Calculated properties

Crystal	Space group	System	Theory	Remark	Result	experimental value
NiNb3	Pm-3n, no. 223	neutral nickel vacancy (V_Ni), 32-site supercell	BEEF-vdW	-	near-Fermi-level density of states (DOS, window half-width ≈ 0.4 eV) 1.177 states/eV per atom	-
PtTa (001) surface	Pmma, no. 51	slab thickness = 10.0 Å	HSE06 hybrid DFT	-	theoretical energy gap 0.00 eV	bulk PtTa (phase not stated): band gap 0 eV (a metal, no gap)
In2ZnZr3	P4/mmm, no. 123	-	DFT-LDA	doubtful: it includes the strain energy of another functional's geometry	formation energy from the elements -0.36 eV per atom	-
In2Al3As4Sb	I-4m2	Te substituting for As (site 2 of 2), 1 in 12	HSE06 hybrid DFT	-	theoretical largest Eg near the Fermi energy 1.107 eV; theoretical gap between the highest occupied and lowest unoccupied levels 0.000 eV	-
GeS2	I-42d	Si substituting for S, 1 in 20	DD-r2SCANH	-	theoretical largest Eg near the Fermi energy 2.435 eV; theoretical gap between the highest occupied and lowest unoccupied levels 2.435 eV	undoped GeS2 (phase not stated): band gap 3.4 eV
Mn4ZrCaSi4	P4/mmm, no. 123	tantalum replacing zirconium (Ta_Zr), 1 in every 4 substituted	HSE06 hybrid DFT	doubtful: it includes the strain energy of another functional's geometry	substitution energy 2.32 eV	-
Al2Cu2Se3Te	C2, no. 5	-	HSE06 hybrid DFT	-	formation energy from the elements -0.72 eV per atom	-
NiTaSi (100) surface	Pnma, no. 62	slab thickness = 12.3 Å	MVS	-	near-Fermi-level density of states (DOS, window half-width ≈ 0.2 eV) 0.777 states/eV per atom	-
Zn2NiFe	P4/mmm, no. 123	gold replacing nickel (Au_Ni), 1 in every 8 substituted	r2SCAN+rVV10	-	near-Fermi-level density of states (DOS, window half-width ≈ 0.4 eV) 0.477 states/eV per atom; degree of spin polarisation around EF -37.15 %; M_tot per cell 19.9 μB; maximum local spin moment 2.824 μB	-
AuCsTe	-	(001)-cut slab, thickness of about 14 Å, with substitution of the outermost Cs by Na	HSE06 hybrid DFT	-	conduction band minimum below the vacuum level 3.45 eV	-
Pb8Te	I4/mmm	-	DFT-LDA	doubtful: it includes the strain energy of another functional's geometry	formation energy from the elements 0.02 eV per atom	-
Cd2SeTe	Pmn21	-	r2SCAN meta-GGA	-	theoretical largest Eg near the Fermi energy 0.859 eV; theoretical gap between the highest occupied and lowest unoccupied levels 0.859 eV	-